First-principles data

AlIn$_{3}$Ga$_{2}$As$_{2}$P$_{4}$ (space group C2, No. 5) by SCAN (remark: doubtful: it includes the strain energy of another functional's geometry) -> energy of mixing from In2GaAsP2 and Al2GaAsP2 in the I-4m2 structure 2.173 meV/atom